Computed values

PBEsol predicts that Ca2CdSbBr3 (space group P4/mmm) has a R at 589 nm of 24.75 %, a real part of the complex refractive index at 589 nm of 2.824, an Im(ñ) at 589 nm of 0.624, a real part of the complex refractive index at 193 nm of 1.568 and an Im(ñ) at 193 nm of 1.390. r²SCAN predicts that Cl on the N site in c-BN (substitution level 1/16) has a R at 589 nm of 22.46 %, a real part of the complex refractive index at 589 nm of 1.752, an Im(ñ) at 589 nm of 1.210, a real part of the complex refractive index at 193 nm of 2.293 and an Im(ñ) at 193 nm of 0.117. PBEsol predicts that a neutral missing H atom in monoclinic H<sub>2</sub>NiSeO<sub>5</sub> (space group C2/c) (periodic cell with 36 atoms) has a R at 589 nm of 14.23 %, a real part of the complex refractive index at 589 nm of 2.136, an Im(ñ) at 589 nm of 0.356, a real part of the complex refractive index at 193 nm of 1.757 and an Im(ñ) at 193 nm of 0.705. MS1 predicts that Cd on the Cu site in rhombohedral CuNO<sub>3</sub> (space group R-3c) (substitution level 1/8) has a R at 589 nm of 47.43 %, a real part of the complex refractive index at 589 nm of 1.135, an Im(ñ) at 589 nm of 2.019, a real part of the complex refractive index at 193 nm of 1.439 and an Im(ñ) at 193 nm of 0.703. G0W0+BSE predicts that triclinic CaGe<sub>2</sub>O<sub>5</sub> (space group P-1) has a R at 589 nm of 9.201 % and a real part of the complex refractive index at 589 nm of 1.871. HLE17 gives trigonal SrRu<sub>2</sub>O<sub>6</sub> (space group P-31m) a R at 589 nm of 11.05 %, a real part of the complex refractive index at 589 nm of 1.794, an Im(ñ) at 589 nm of 0.510, a real part of the complex refractive index at 193 nm of 2.716 and an Im(ñ) at 193 nm of 1.683. PBEsol predicts that monoclinic Sr<sub>2</sub>AgB<sub>2</sub>S<sub>6</sub> (space group C2/m) has a R at 589 nm of 14.47 %, a real part of the complex refractive index at 589 nm of 2.174, an Im(ñ) at 589 nm of 0.305, a real part of the complex refractive index at 193 nm of 2.144 and an Im(ñ) at 193 nm of 1.665. PBEsol gives tetragonal RhNi<sub>2</sub>Si<sub>3</sub> (space group P4/mmm) a R at 589 nm of 52.91 %, a real part of the complex refractive index at 589 nm of 2.298, an Im(ñ) at 589 nm of 2.940, a real part of the complex refractive index at 193 nm of 2.722 and an Im(ñ) at 193 nm of 3.241.